First-principles data

HSE gives cubic Tl3VS4 [I-43m, #217] (on the r2SCAN+rVV10 structure) a computed electronic band gap of 2.73 eV. In experiments on Tl3VS4 (I-43m), the band gap is 1.8 eV.
HSE06 with spin-orbit coupling gives tetragonal BiOCl (on the r2SCAN+rVV10 structure) a computed electronic band gap of 3.23 eV. As measured, BiOCl (P4/nmm) has a band gap of 3.46 eV (matlockite (PbFCl type), single crystal, indirect).